Simulation summary

When fcc nickel is calculated with DFT (PBEsol), the density of states within about 0.2 eV of the Fermi energy is 1.717 states/eV per atom, the mean carrier speed at the Fermi energy is 2.781 10⁵ m/s, the spin polarization P close to the Fermi level is -79.16 % and the highest spin moment of any atom is 0.656 μ_B. When Ni (Fm-3m) is measured, the ordered moment is 0.6 μB (fcc, for Ni, 0 K, neutron diffraction).
We ran DFT-LDA on tetragonal TaSbS5 [No. 107] and found that its density of states within about 0.2 eV of the Fermi energy is 0.418 states/eV per atom.
When tetragonal TiMoRu2 [No. 123] (uniaxial [001] strain of +2%) is calculated with PET-OMAD-S (machine-learned potential), the E_strained − E_unstrained is 3.634 meV atom⁻¹ and the applied uniaxial stress (σ > 0 for tension) is 4.040 GPa.
We ran DFT (PBE) on CoAuSi2 [Pmn21] (-3.6% uniaxial strain along [100], other dimensions held) and found that its nearest-neighbor distance averaged over all atoms is 2.335 Å, its smallest first-neighbour distance of silicon is 2.294 Å and its distance from silicon to the furthest atom in its first coordination sphere is 2.666 Å.
When Cr4PbO8 [R-3m] is calculated with PBE+U, the atomic volume is 13.9 Å³ per atom.
We ran WC on Cd2HgTe3 [Imm2] and found that its Hill-averaged shear modulus GH is 12.23 GPa, its Hill-averaged Young's modulus is 33.68 GPa, its νH is 0.377, its longitudinal wave velocity of the polycrystalline aggregate is 3.063 km/s and its isotropic aggregate VS is 1.359 km/s.
We ran DFT (PBEsol) on monoclinic Ru2FeNi [No. 12] (+2.4% biaxial strain parallel to (001)) and found that its lattice constant a is 8.628 Å, its b-axis length is 2.654 Å, its c-axis lattice parameter is 4.445 Å, its D_calc is 10.55 g/cm^3, its nearest-neighbor distance averaged over all atoms is 2.567 Å and its smallest first-neighbour distance of iron is 2.560 Å.
When cubic LiRhPtBi [No. 216] is calculated with PET-OMAD-S (machine-learned potential), the lowest zone-center optical phonon frequency (negative if imaginary) is 98.25 1/cm.
When Sn2GeTe3 [P-3m1] (+2.4% uniaxial strain along [1-100]) is calculated with PET-OMat-S (machine-learned potential), the atomic volume is 31.1 Å³ per atom.
We ran DFT (PBEsol) on tetragonal MgZr2N3Br [No. 123] (remark: without LO-TO splitting) and found that its ω_max(Γ) is 665 1/cm.
When Ru4GeSi3 [R3] (+1.2% uniaxial strain along [0001]) is calculated with r2SCAN meta-GGA, the E_strained − E_unstrained is 1.946 meV atom⁻¹ and the applied uniaxial stress (σ > 0 for tension) is 3.954 GPa.
We ran PET-MAD-S 1.6 (machine-learned potential) on trigonal HfTiNbN3 [No. 156] and found that its compression modulus is 228 GPa.
We ran MEAM (force field) on 24R-SiC [R3m] (+2.4% biaxial strain in the (10-10) plane) and found that its E_strained − E_unstrained is 16.99 meV atom⁻¹ and its half-trace of the in-plane stress tensor (compression negative) is 10.66 GPa.
We ran DFT (PBE) on tetragonal Bi2ScAlO6 [No. 123] (fixed Bi2FeAlO6 cell) and found that its nearest-neighbor distance averaged over all atoms is 2.012 Å and its average distance from the Sc site to its 6 nearest neighbors is 1.965 Å.
We ran SCAN on orthorhombic BiVSe4 [No. 63] (remark: doubtful: it includes the strain energy of another functional's geometry) and found that its E_f is -0.35 eV/atom.
We ran DFT (PBE) on rhombohedral Mg3Zn4S2Se5 [No. 160] (sheared by +3.38% between the [1-100] and [0001] axes) and found that its orientationally averaged effective hole mass (harmonic average) is 0.396 m_0, its E_strained − E_unstrained is 1.613 meV atom⁻¹ and its tangential stress is 0.643 GPa.
When AlB2-type HfB2 [P6/mmm] (+1.6% uniaxial strain along [0001], other dimensions held) is calculated with DFT (PBEsol), the lowest zone-center optical phonon frequency (negative if imaginary) is 438.0 1/cm.
When orthorhombic NaV2O5 [No. 59] is calculated with r2SCAN meta-GGA, the E_f is -2.57 eV/atom.
We ran CHGNet 0.3.0 (machine-learned potential) on tetragonal AuPt [No. 123] (remark: without LO-TO splitting) and found that its ω_max(Γ) is 119 1/cm.
When hexagonal W2BSi [No. 187] is calculated with revPBE, the E_f is -0.04 eV/atom.
We ran rSCAN on tetragonal Y2CoAl8 [No. 123] (under 15 GPa pressure) and found that its atomic volume is 15.7 Å³ per atom.
We ran SevenNet-l3i5 (machine-learned potential) on orthorhombic Fe3Co5 [No. 38] and found that its Hill-averaged shear modulus GH is 75.85 GPa and its Hill-averaged Young's modulus is 200.2 GPa.
We ran DFT (PBE) on cubic antiperovskite lithium oxychloride and found that its calculated Eg (direct) is 4.894 eV.
When hexagonal manganese sulfide [No. 194] is calculated with DFT-LDA (remark: doubtful), the density of states within about 0.2 eV of the Fermi energy is 0.046 states/eV per atom.
When lithium formate monohydrate (LiCH3O3) (-0.5% biaxial strain parallel to (001)) is calculated with HSE06@PBE, the calculated Eg (direct) is 7.259 eV.
When tetragonal Sr3CuFe2O6 [No. 123] (-0.8% biaxial strain parallel to (001)) is calculated with DFT (PBEsol), the atomic volume is 12.7 Å³ per atom.
We ran PET-OMat-S (machine-learned potential) on orthorhombic YScCo2Ga10 [No. 47] (remark: without LO-TO splitting) and found that its ω_max(Γ) is 258 1/cm.
We ran DFT (PBE) on cubic HfMg2 [No. 227] (remark: doubtful: it includes the strain energy of another functional's geometry) and found that its E_f is 0.24 eV/atom.
We ran DFT-LDA on a freestanding sheet of ruthenium dioxide and found that its E_vac − EF is 6.41 eV.
When monoclinic Sc2AlBN4 [No. 8] is calculated with r2SCAN meta-GGA (remark: doubtful), the effective mass of electrons is 0.98 m_0.
When a freestanding sheet of MoW2Se6 is calculated with DFT (PBEsol), the ionisation energy is 5.21 eV.
We ran MACE-MPA-0 (machine-learned potential) on HfNb5N6 [C2/m] (-1.2% uniaxial strain along [100]) and found that its E_strained − E_unstrained is 1.064 meV atom⁻¹ and its applied uniaxial stress (σ > 0 for tension) is -2.535 GPa.